| Crystal | Case | Theory | Remark | E$_{seg}$ vs. substitutional solute in bulk WSi$_{2}$ (E$_{seg}$ < 0: segregation favored) [eV] |
|---|---|---|---|---|
| Cl substituting for W at the (112)[1-10] symmetric tilt grain boundary in C11b WSi2 | substituting on the most open W site, one solute atom per 0.82 nm² | r2SCAN meta-GGA | not checked against measurements; the solute relaxes over 1 Å off that site | -1.92 |